With PBEsol, we obtain for migration of the N(C)–Vac(C) pair in C (Fd-3m) (path: the lowest for long-range travel, charge 0) (remark: the same calculation in r2SCAN missed its lab check) a minimum eigenvalue of ΔPij = Pij(saddle) − ⟨Pij(ground state)⟩, averaged over orientations, P being the elastic dipole tensor (positive for expansion) of -31.0 eV, a ΔP2 (ΔP1 ≤ ΔP2 ≤ ΔP3), principal values of the saddle-point elastic dipole minus the orientation-averaged ground-state dipole, positive = expansive of 3.0 eV and a max. principal value of the migration dipole tensor, transition state minus orientational average of the ground state (> 0 for expansion) of 11.8 eV.
Calculations on diffusion of interstitial Au in Si (path: the lowest for long-range travel, charge +1) with HSE06 (remark: the same calculation in r2SCAN missed its lab check) yield a minimum eigenvalue of ΔPij = Pij(saddle) − ⟨Pij(ground state)⟩, averaged over orientations, P being the elastic dipole tensor (positive for expansion) of -2.9 eV, a ΔP2 (ΔP1 ≤ ΔP2 ≤ ΔP3), principal values of the saddle-point elastic dipole minus the orientation-averaged ground-state dipole, positive = expansive of -1.7 eV and a max. principal value of the migration dipole tensor, transition state minus orientational average of the ground state (> 0 for expansion) of -1.7 eV.
Calculations on diffusion of interstitial N in 3C-SiC (F-43m) (path: the lowest for long-range travel, charge 0) with PBEsol (remark: a rival form or path lies close; not checked against measurements) yield a minimum eigenvalue of ΔPij = Pij(saddle) − ⟨Pij(ground state)⟩, averaged over orientations, P being the elastic dipole tensor (positive for expansion) of -19.7 eV, a ΔP2 (ΔP1 ≤ ΔP2 ≤ ΔP3), principal values of the saddle-point elastic dipole minus the orientation-averaged ground-state dipole, positive = expansive of -4.0 eV and a max. principal value of the migration dipole tensor, transition state minus orientational average of the ground state (> 0 for expansion) of 10.2 eV.
With PBEsol, we obtain for diffusion of interstitial As in HfZrO4 (Pc) (an ordered alloy, path: the lowest for long-range travel along one line, charge -1) (remark: a rival form or path lies close; not checked against measurements) a minimum eigenvalue of ΔPij = Pij(saddle) − ⟨Pij(ground state)⟩, averaged over orientations, P being the elastic dipole tensor (positive for expansion) of -16.9 eV, a ΔP2 (ΔP1 ≤ ΔP2 ≤ ΔP3), principal values of the saddle-point elastic dipole minus the orientation-averaged ground-state dipole, positive = expansive of -1.8 eV and a max. principal value of the migration dipole tensor, transition state minus orientational average of the ground state (> 0 for expansion) of 7.7 eV.
With HSE06, we obtain for diffusion of interstitial Ti in monoclinic HfO2 (path: the lowest for long-range travel along one line, charge +2) (remark: a change of spin could lower the barrier; not checked against measurements) a minimum eigenvalue of ΔPij = Pij(saddle) − ⟨Pij(ground state)⟩, averaged over orientations, P being the elastic dipole tensor (positive for expansion) of -2.5 eV, a ΔP2 (ΔP1 ≤ ΔP2 ≤ ΔP3), principal values of the saddle-point elastic dipole minus the orientation-averaged ground-state dipole, positive = expansive of 12.6 eV and a max. principal value of the migration dipole tensor, transition state minus orientational average of the ground state (> 0 for expansion) of 26.2 eV.
With PBEsol, we obtain for Co migration by the interstitial mechanism in wurtzite GaN (P63mc) (path: the lowest for long-range travel within one plane, charge +2) (remark: the supercell may bias an open shell's anisotropy; not checked against measurements) a minimum eigenvalue of ΔPij = Pij(saddle) − ⟨Pij(ground state)⟩, averaged over orientations, P being the elastic dipole tensor (positive for expansion) of -0.8 eV, a ΔP2 (ΔP1 ≤ ΔP2 ≤ ΔP3), principal values of the saddle-point elastic dipole minus the orientation-averaged ground-state dipole, positive = expansive of 3.0 eV and a max. principal value of the migration dipole tensor, transition state minus orientational average of the ground state (> 0 for expansion) of 11.0 eV.